Computed values

r²SCAN+D3(BJ) predicts that AsP3O4F4 [P1, no. 1] has a lowest optical-branch frequency at the BZ center (negative for an imaginary mode) of 56.97 1/cm.
DFT-PBEsol predicts that Cu6GaGe [P-6m2] has a lowest optical-branch frequency at the BZ center (negative for an imaginary mode) of 102.5 1/cm, an ab-plane electron-phonon resistivity at 300 K of 7.258 μΩ·cm, a c-axis ρe-ph at 300 K of 5.710 μΩ·cm, an electron-phonon coupling parameter of 0.299 and an electron mean free path λ (300 K) of 13.37 nm.
DFT-PBEsol gives iron nickel oxide (FeNiO3) [R-3, no. 148] (remark: doubtful) a lowest optical-branch frequency at the BZ center (negative for an imaginary mode) of 209.7 1/cm.
DFT-r2SCAN predicts that intermetallic LaYBi2 [R-3m, no. 166] (-0.5% (10-10) biaxial strain) has a lowest optical-branch frequency at the BZ center (negative for an imaginary mode) of 83.42 1/cm.
PET-OMat-S (machine-learned potential) gives gold indium telluride (AuInTe4) [C2/m, no. 12] (+1.5% (001) biaxial strain) a lowest optical-branch frequency at the BZ center (negative for an imaginary mode) of 36.59 1/cm.
DFT-r2SCAN predicts that ordered MgSe0.6Te0.4 [R3m, no. 160] has a lowest optical-branch frequency at the BZ center (negative for an imaginary mode) of 29.57 1/cm.
DFT-HSE06 predicts that intermetallic NbAg4 [I4/m, no. 87] (-3% (001) biaxial strain) has a lowest optical-branch frequency at the BZ center (negative for an imaginary mode) of 118.5 1/cm.
DFT-r2SCAN predicts that Pb5SnS2Te4 [Pm, no. 6] (-3.6% (100) biaxial strain) has a lowest optical-branch frequency at the BZ center (negative for an imaginary mode) of 31.97 1/cm.
SevenNet-l3i5 (machine-learned potential) predicts that intermetallic VPd3Au2 [Cmmm, no. 65] (lattice parameters set to TiPd3Au2 values) has a lowest optical-branch frequency at the BZ center (negative for an imaginary mode) of 61.98 1/cm.
DFT-r2SCAN gives Rb2LiMoF6 [Fm-3m] (on the lattice of K2LiMoF6) a lowest optical-branch frequency at the BZ center (negative for an imaginary mode) of 108.2 1/cm.
DFT-r2SCAN predicts that zirconium manganese oxide (Zr3MnO) [Pm-3m, no. 221] (-3% axial strain in the [110] direction) has a lowest optical-branch frequency at the BZ center (negative for an imaginary mode) of 140.5 1/cm.
DFT-PBEsol gives Na2Cu2SnTe4 [C2/m] a lowest optical-branch frequency at the BZ center (negative for an imaginary mode) of 32.65 1/cm.
DFT-PBEsol gives cobalt digermanide (CoGe2) [Cmce, no. 64] (-0.75% (001) biaxial strain) a lowest optical-branch frequency at the BZ center (negative for an imaginary mode) of 115.3 1/cm.
MACE-MPA-0 (machine-learned potential) predicts that titanium gallium oxide (TiGaO3) [R-3, no. 148] has a lowest optical-branch frequency at the BZ center (negative for an imaginary mode) of 150.4 1/cm.
DFT-HSE06 predicts that intermetallic TiRu2 [Fd-3m, no. 227] has a lowest optical-branch frequency at the BZ center (negative for an imaginary mode) of -100.7 1/cm.
DFT-PBEsol predicts that Sr2ZnSbBi [Pmmn] has a lowest optical-branch frequency at the BZ center (negative for an imaginary mode) of 36.53 1/cm.